First-principles data

| crystal | case | functional | remark | result |
|---|---|---|---|---|
| In-Ga-Zn oxide (amorphous, 2:1:2 metal atomic ratio) | O atom (bonded to 1 In and 2 Zn; 3.11 Å from the defect) at an O vacancy holding one H (charge +1; as H on metal; the missing O was bonded to 3 In; nearest metals In at 2.1 Å, In at 2.1 Å, In at 2.6 Å, In at 3.3 Å and Zn at 3.5 Å) | HSE06 on r²SCAN geometries | such values missed their lab check; a learned potential made the glass | C_Q(¹⁷O) 5.14 MHz |
| amorphous InZnO_x (In/Zn = 1/5) | O atom (bonded to 1 In and 3 Zn at 1.88 to 2.22 Å), undefected host, quenched structure no. 1 | LAK on r²SCAN geometries | such values missed their lab check; a learned potential made the glass | C_Q(¹⁷O) 4.91 MHz |
| glassy InGaZnO$_{4}$ | O atom (bonded to 3 In and 1 Zn; 4.00 Å from the defect) at an O vacancy holding one H (charge -1; as H on metal; the missing O was bonded to 1 In, 1 Ga and 1 Zn; nearest metals Ga at 1.4 Å, In at 1.7 Å, Zn at 2.2 Å, Zn at 3.3 Å and In at 3.5 Å) | LAK on r²SCAN geometries | such values missed their lab check; a learned potential made the glass; metals trap two of the electrons, and in HSE06 such forms are almost never as stable as charge +1 | C_Q(¹⁷O) 2.07 MHz |
| In-Ga-Zn oxide (amorphous, 1:1:4 metal atomic ratio) | O atom (bonded to 1 Ga and 3 Zn; 3.12 Å from the defect) at an O vacancy holding one H (charge -1; as H on metal; the missing O was bonded to 1 In, 1 Ga and 1 Zn; nearest metals Ga at 2.0 Å, In at 2.1 Å, Zn at 2.4 Å, In at 3.2 Å and Zn at 3.5 Å) | r²SCAN | such values missed their lab check; a learned potential made the glass; it may ionize in a larger cell; metals trap two of the electrons, and in HSE06 such forms are almost never as stable as charge +1 | C_Q(¹⁷O) -2.57 MHz; quadrupolar asymmetry 0.47 |
| In-Ga-Zn oxide (amorphous, 3:1:1 metal atomic ratio) | O atom (bonded to 1 In and 2 Ga; 3.69 Å from the defect) at interstitial H (charge +1; as a hydroxyl; nearest metals Zn at 2.4 Å, In at 2.6 Å, Ga at 2.7 Å, In at 3.1 Å and In at 3.1 Å) | r²SCAN | such values missed their lab check; a learned potential made the glass | C_Q(¹⁷O) 5.14 MHz; quadrupolar asymmetry 0.51 |
| In-Ga-Zn oxide (amorphous, 1:1:2 metal atomic ratio) | O atom (neighbours Ga at 1.84 Å (which has 4 O), Zn at 2.03 Å (4 O), In at 2.22 Å (5 O), Zn at 2.25 Å (4 O); 3.79 Å from the defect) at an O vacancy holding one H (charge -1; as H on metal; the missing O was bonded to 2 In and 2 Zn; nearest metals Zn at 1.6 Å, In at 1.9 Å, Zn at 2.3 Å, In at 2.8 Å and Zn at 3.5 Å) | HSE06 on r²SCAN geometries | such values missed their lab check; a learned potential made the glass; metals trap two of the electrons, and in HSE06 such forms are almost never as stable as charge +1 | C_Q(¹⁷O) -2.38 MHz; quadrupolar asymmetry 0.53 |
| amorphous In-Ga-Zn oxide (In:Ga:Zn = 1:3:2) | O atom (bonded to 2 In and 2 Ga; 3.09 Å from the defect) at an O vacancy holding two H (charge 0; as two H on metals; the missing O was bonded to 1 In, 1 Ga and 2 Zn; nearest metals Zn at 1.7 Å, Ga at 1.9 Å, Zn at 2.3 Å, In at 2.4 Å and Zn at 3.5 Å) | HSE06 on r²SCAN geometries | such values missed their lab check; a learned potential made the glass | C_Q(¹⁷O) 1.52 MHz |
| amorphous In-Ga-Zn oxide (In:Ga:Zn = 5:1:6) | O atom (bonded to 3 In; to 4 In without the defect; 2.69 Å from the defect) at an O vacancy (charge 0; the missing O was bonded to 1 In, 1 Ga and 1 Zn; nearest metals Ga at 1.5 Å, Zn at 1.7 Å, In at 2.4 Å, Zn at 3.2 Å and In at 3.7 Å) | HSE06 on r²SCAN geometries | such values missed their lab check; a learned potential made the glass | C_Q(¹⁷O) 5.42 MHz |
| amorphous In-Ga-Zn oxide (In:Ga:Zn = 2:1:1) | O atom (bonded to 2 In and 1 Ga at 1.87 to 2.10 Å), defect-free, quenched sample 6 | HSE06 on r²SCAN geometries | such values missed their lab check; a learned potential made the glass | C_Q(¹⁷O) 5.01 MHz |
| In-Ga-Zn oxide (amorphous, 3:2:1 metal atomic ratio) | O atom (bonded to 3 In; to 4 In without the defect; 2.91 Å from the defect) at interstitial H (charge -1; as a hydroxyl; nearest metals Ga at 2.3 Å, Zn at 2.5 Å, Ga at 2.6 Å, In at 2.8 Å and In at 2.8 Å) | LAK on r²SCAN geometries | such values missed their lab check; a learned potential made the glass; metals trap two of the electrons, and in HSE06 such forms are almost never as stable as charge +1; includes a lasting rearrangement of the glass | C_Q(¹⁷O) 4.84 MHz |
| amorphous Ga2O3 | O atom (bonded to 3 Ga; 3.89 Å from the defect) at an O vacancy (charge 0; the missing O was bonded to 2 Ga; nearest metals Ga at 1.3 Å, Ga at 1.6 Å, Ga at 3.0 Å, Ga at 3.5 Å and Ga at 3.7 Å) | r²SCAN | such values missed their lab check; a learned potential made the glass; includes a lasting rearrangement of the glass | C_Q(¹⁷O) 5.14 MHz; quadrupolar asymmetry 0.78 |
| amorphous InGaO_x (In/Ga = 3/1) | O atom (bonded to 3 In and 1 Ga; 3.95 Å from the defect) at interstitial H (charge -1; as H on metal; nearest metals In at 1.8 Å, In at 1.9 Å, Ga at 3.1 Å, In at 3.2 Å and In at 3.4 Å) | HSE06 on r²SCAN geometries | such values missed their lab check; a learned potential made the glass; usually not the lowest form at this charge; includes a lasting rearrangement of the glass | C_Q(¹⁷O) 2.89 MHz |